DFT results

Within r2SCAN meta-GGA, a (111)-oriented ZrNi4In surface [F-43m, #216] is found to have a surface energy per unit area of 1.83 J/m².

thortveitite-type indium disilicate was studied in r2SCAN meta-GGA, where its elongation of the Wulff polyhedron equals 1.12, its particle flatness (Wulff model) equals 1.28, its Wulff area fraction of the main facet family equals 51 %, its area-averaged γ of the equilibrium crystal shape (ECS) equals 1.19 J/m², its energy of formation of a 5 nm nanocrystal equals -2.393 eV/atom and its sphericity of the equilibrium crystal shape equals 0.90.

Rb2GeSe3 [C2/m, #12] was studied in r2SCAN meta-GGA, where its ΔH_f equals -1.03 eV/atom.

Mg2GaPN4 [Pc, #7] was studied in HSE06 hybrid DFT, where its calculated energy band gap equals 4.88 eV.

Within r2SCAN meta-GGA, a (103)-oriented LaMgNi2 surface [Pnma, #62] (NM calculation) is found to have a surface energy per unit area of 1.06 J/m².

Within HSE06 hybrid DFT, Ge7SiF32 [I-43m, #217] is found to have a calculated energy band gap of 7.96 eV.

Substitutional silver on the selenium site in CuAsSe [Pbcn, #60] was studied in the study of a defect in HSE06 (with r²SCAN's lattice and size correction), where its HSE06 donor ionization energy equals 0.09 eV, its HSE06 defect acceptor level above the VBM equals 0.56 eV and its deepest defect level from the nearest band edge (HSE06) equals 0.09 eV.

Within r2SCAN meta-GGA, MnIrSi [Pnma, #62] is found to have a cell volume per atom of 14.2 Å³ per atom.

A (03-32)-oriented surface of scandium tellurate (Sc2TeO6) [P321, #150] was studied in r²SCAN+rVV10 (remark: about 0.4 eV more on a face of like energy), where its CBM depth below vacuum (semi-local functional) equals 3.83 eV and its ionization potential (semilocal DFT) equals 7.57 eV.

Sr4CoIr3O12 [P-1, #2] was studied in r2SCAN meta-GGA, where its largest atomic magnetic moment equals 2.75 Bohr magnetons, its μ_0M equals 0.38 T, its spin polarization ratio at the Fermi energy (absolute value) equals 99 % and its E(lowest non-FM order) − E(FM) equals 13 meV per magnetic atom.

Copper in an interstitial position in luzonite-type In3GaAs4 [P-43m, #215] was studied in r²SCAN+rVV10, where its Cu–host binding energy for a single guest atom equals -1.86 eV, its relaxation volume Ω_rel of an interstitial copper atom equals 14.9 Å3 and its change in total magnetization of the cell upon insertion of one Cu atom equals 0.00 Bohr magnetons.

Within r2SCAN meta-GGA, BiSb7Te12 [C2/m, #12] is found to have a shear modulus of 14 GPa and a modulus of elasticity of 35 GPa.

Within r²SCAN+U, betaII-lithium manganese silicate is found to have a largest atomic magnetic moment of 4.08 Bohr magnetons, a μ_0M of 0.00 T and an E(lowest non-FM order) − E(FM) of -5 meV per magnetic atom.

Within r²SCAN+rVV10, the (010) surface of CsLaZnTe3 [Cmcm] is found to have an ionization energy of 3.35 eV.

Within r2SCAN meta-GGA, MgB [Cmcm, #63] is found to have a compression modulus of 90 GPa.

AcSc11Al12N24 [Pm] was studied in r2SCAN meta-GGA, where its mass density equals 3.82 g cm⁻³, its energy relative to competing phases equals 223 meV/atom and its cohesive energy of the solid equals 5.94 eV/atom.